Formula & Symmetry & System & Theory & Remark & Result \\
\hline
CuClI & No. 12 & ultrathin sheet, number of layers: 1 & r2SCAN+D3(BJ) & doubtful & work function 5.84 eV \\
BaTeSe & No. 44 & - & HSE06 & - & calculated band gap 0.00 eV \\
Ca4AuBi3 & P4/mmm & - & HISS & - & density of states within about 0.4 eV of the Fermi level 0.189 states/eV per atom \\
InSbTe2 & R-3m & Bi substituting for Te, 25% Bi & r2SCAN & - & calculated gap between filled and empty levels 0.000 eV \\
(010)-oriented NbMo$_4$ surface & No. 69 & 9.0 Å thick film & HSE06 & - & work function 4.58 eV \\
LaZnF$_5$ & No. 15 & neutral point defect Cu$_{\mathrm{i}}$, 28-atom host supercell & N12-SX & - & calculated gap between filled and empty levels 1.884 eV; net spin moment of the cell 1 μB; largest spin moment on one atom 0.334 μB \\
CaAl$_2$Te$_4$ & - & (100)-oriented slab, slab thickness of about 12 Å, surface indexed in the ordered cell & HSE06 & - & calculated smallest direct gap 2.367 eV \\
LiCd$_2$GaSe$_4$ & No. 82 & point defect Na$_{\mathrm{Li}}$, 1/4 substitution & r2SCAN & - & lattice constant a 5.932 Å; lattice constant c 11.98 Å; mean distance from the doped site to its 4 nearest neighbours 2.717 Å; change in volume per atom 2.019 % \\
MgBeSi$_2$As$_4$ & No. 82 & - & r2SCAN & - & elastic constant C44 56.79 GPa; Poisson's ratio (Hill average) 0.254; longitudinal speed of sound in a polycrystal 5.890 km/s; transverse speed of sound in a polycrystal 3.385 km/s; elastic Debye temperature 404.6 K \\
KCaSbI$_6$ & No. 149 & - & PBEsol & - & volume 44.4 Å³/atom \\
LiCuAl$_2$Se$_4$ & No. 121 & - & PBEsol+U & - & mean electron effective mass 0.18 m_e \\
Ca$_4$Mg$_3$H$_{14}$ & No. 157 & neutral point defect Mg$_{\mathrm{Ca}}$ (site 2 of 2), 63-atom host supercell & optB86b-vdW & - & calculated widest gap near the Fermi level 3.184 eV; calculated gap between filled and empty levels 3.184 eV \\